{"compound": "Ru", "space_group": "No. 194", "system": "Ti_Ru-H_i pair, 96-site cell, d_pair = 4.28 Å, 1 host neighbor in common, CN(H–Ru) = 6", "method": "r²SCAN", "remark": "not checked against measurements", "binding energy (positive for attraction) [eV]": -0.007}
{"compound": "Mo", "space_group": "No. 229", "system": "Si-Cl complex formed by replacing two Mo atoms with one Si and one Cl, 108 atoms in the defect-free supercell", "method": "PBEsol on rescaled r2SCAN geometries", "remark": "the same calculation in r2SCAN missed its lab check on indium's pairs in Cu and Ag; may not be converged with the k-mesh", "E_bind for the most energetically favourable geometry found (positive if bound) [eV]": 0.046}
{"compound": "Cu", "space_group": "Fm-3m", "system": "V-O pair (V on Cu's site and interstitial O), 108-site supercell, 3.01 Å apart, sharing 3 host neighbours, O beside 6 Cu", "method": "RPBE on rescaled r2SCAN geometries", "remark": "not checked against measurements", "binding energy (positive for attraction) [eV]": -0.060}
{"compound": "Nb", "space_group": "No. 229", "system": "interstitial H paired with interstitial O, 108-site supercell, pair separation 3.27 Å, 1 common host neighbor, H coordinated by 4 Nb and O by 6 Nb", "method": "RPBE on rescaled r2SCAN geometries", "remark": "not checked against measurements", "binding energy (positive for attraction) [eV]": -0.136}